Calculated properties

pristine (-111) facet of m-HfO2, C atom (in C9H21O3Ti; bonded to H, O and 2 C; one of 3 alike) of the adsorbed product of the step Ti(OiPr)4 → Ti(OiPr)3* + OiPr*, coverage 0.76 per nm² by r2SCAN ΔSCF on r2SCAN+rVV10 geometries (remark: not checked against measurements; the product may have lower forms) → core-level C 1s binding-energy shift (relative to C bonded to H, O and 2 C in gaseous Ti(OiPr)4) 0.02 eV, initial-state part of the C 1s shift (relative to C bonded to H, O and 2 C in gaseous Ti(OiPr)4) 1.04 eV, final-state (screening) part of the C 1s shift (relative to C bonded to H, O and 2 C in gaseous Ti(OiPr)4) -1.02 eV
amorphous SiO2 with 4.1 OH groups/nm², C atom (in a molecule with no bond to the surface; bonded to O and 3 C) of intact adsorbed tBuOH, coverage 0.69 per nm² by HSE06 ΔSCF on r2SCAN+rVV10 geometries (remark: not checked against measurements; one small patch, and a learned potential made the glass; the surface is metastable, as it has a lower form) → core-level C 1s binding-energy shift (relative to C bonded to O and 3 C in gaseous tBuOH) 0.13 eV